Simulation summary

crystal	symmetry	system	method	result
CdC4N2H4Cl2	C2/m	Te_Cl center, on 1 of 4 sublattice sites	DD-r²SCANH	calculated gap between filled and empty levels 2.959 eV; net spin moment of the cell 1 μB; largest spin moment on one atom 0.620 μB
Pb3Sn3S4Se2	P-1	Al substituting for Sn (next to 3 S and 3 Se), 1 in 9	DFT-PBEsol	calculated gap between filled and empty levels 0.000 eV
Al2Ga5As3Sb4	Imm2	Sn_Ga center (next to 3 As and 1 Sb), on 1 of 10 sublattice sites	vdW-DF-C09	calculated gap between filled and empty levels 0.000 eV
ordered W0.25Mo0.75STe	P-6m2	neutral V_Mo center (next to 6 Te), calculated in a cell of 48 atoms	DFT-r2SCAN	calculated gap between filled and empty levels 0.000 eV